[rVV10] NiPt2Se6 (space group R-3): compression modulus = 59 GPa
[SCAN+rVV10] TiTaAl (space group P63/mmc): heat of formation = -0.33 eV/atom
[PBEsol+SOC] Ac2O3 (space group P-3m1), at 8 GPa: calculated E_g = 3.56 eV
[vdW-DF2] MgIr2In (space group P4/mmm): volume = 17.4 Å³/atom
[HSE] KCdBiCl6 (space group P312): heat of formation = -1.37 eV/atom
[v2-sregTM] NbAs2 (space group P6422): electronic DOS in a window of about ±0.2 eV centered on the Fermi energy = 0.531 states/eV per atom
[r²SCAN] Hf6C2O (space group P-31m): heat of formation = -1.10 eV/atom
[MACE-MPA-0 (machine-learned potential)] Ga4Se3S2 (space group C2/m): volume = 21.6 Å³/atom
[r²SCAN] Ca6S5 (space group C2/m) (remark: doubtful): electron band mass = 0.61 m0
[DFT-LDA] Ca2VNi2 (space group C2/m): magnetization M = 0.00 μ_B/atom
[PET-MAD-S 1.6 (machine-learned potential)] V5MoSi2 (space group P-4m2) (remark: without LO-TO splitting): highest Γ-point phonon frequency = 379 cm-1
[PBEsol+SOC] β-Sn, +2.4% biaxial strain in the (100) plane, other dimensions held: electronic DOS in a window of about ±0.2 eV centered on the Fermi energy = 0.512 states/eV per atom, mean carrier speed at the Fermi energy = 11.72 10⁵ m/s
[r²SCAN] Nb2Ru (space group Fmmm): electronic DOS in a window of about ±0.4 eV centered on the Fermi energy = 0.852 states/eV per atom
[r²SCAN] InAl3P3As (space group R3m): a = 3.982 Å, unit-cell edge length c = 39.08 Å, density = 3.376 g cm⁻³, mean distance to the closest neighbouring atom = 2.404 Å
[GGA-PBEsol] Sr2AuCoSi2 (space group P-4m2) (remark: not the ground state): min. optical phonon freq. at Γ (imag. as negative) = 95.17 cm-1
[SevenNet-l3i5 (machine-learned potential)] Mg3Sc4Rh (space group P4/mmm): second-order elastic constant C44 = 15.13 GPa, VRH Poisson's ratio = 0.392, isotropic aggregate V_P = 4.392 km/s, transverse wave speed c_T in a polycrystalline solid = 1.853 km/s, Debye temperature from elastic constants = 223.1 K
[GGA-PBEsol] ordered Zr0.5Hf0.5O2 (space group I41/a): second-order elastic constant C44 = 32.85 GPa, highest phonon frequency at q = 0 for the cell used in the calculation = 695.2 cm-1, VRH Poisson's ratio = 0.327
[RS-DDH+SOC] BaPbHf2O6 (space group Imm2): calculated E_g = 4.95 eV
[GGA-PBEsol] MgHg5Se4Te2 (space group P3m1), +1% biaxial strain in the (0001) plane: volume = 30.7 Å³/atom
[r²SCAN] Nb2W3Mo4 (space group P-3m1), -0.5% biaxial strain in the (0001) plane (remark: without LO-TO splitting): highest Γ-point phonon frequency = 258 cm-1
[r²SCAN] Ca3ZnO4 (space group Pm): electron band mass = 0.38 m0
[AM05] Li2YBiTe4 (space group P2/m): direction-averaged hole mass m_h (harmonic mean) = 0.265 m0
[GGA-PBEsol] K3ClI2 (space group P-3m1): static ε_r = 5.6
[PET-MAD-S 1.6+D3(BJ) (machine-learned potential)] InAl4P4Sb (space group R3m): Hill shear modulus = 36.64 GPa, E_Hill = 93.80 GPa, second-order elastic constant C11 = 123.3 GPa, second-order elastic constant C12 = 46.71 GPa, second-order elastic constant C13 = 38.93 GPa, second-order elastic constant C33 = 143.9 GPa
[HSE] WNbC2 (space group R3m): calculated E_g = 0.00 eV
[HSEsol+SOC] Ba8Cu3Au (space group C2/m): electronic DOS in a window of about ±0.4 eV centered on the Fermi energy = 0.822 states/eV per atom
[r²SCAN] ZrRuIr6 (space group P4/mmm): basal-plane resistivity due to electron-phonon scattering at room temperature = 16.12 uOhm cm, phonon-induced electrical resistivity in the c direction at room temperature = 14.93 uOhm cm, electron-phonon interaction constant lambda = 0.419, electron mean free path at room temperature = 5.545 nm
[r²SCAN] In2AgSn2 (space group P-3m1): c-axis resistivity scaling figure of merit (ρ_0λ) = 11.12 10⁻¹⁶ Ω m²
[r2SCAN+D3(BJ)] GaSe (space group P63/mmc), on the lattice of GaS: mean distance to the closest neighbouring atom = 2.394 Å, average of the 3 shortest interatomic distances from the Se site = 2.397 Å
[PET-OMat-S (machine-learned potential)] Ti2RhPtPb2 (space group P-6m2): min. optical phonon freq. at Γ (imag. as negative) = 44.37 cm-1
[SevenNet-0 (machine-learned potential)] MoPd3 (space group I4/mmm) (remark: without LO-TO splitting): highest Γ-point phonon frequency = 176 cm-1
[GGA-PBEsol] InGaSTe2 (space group Cc) (remark: doubtful): static ε_r = 13.4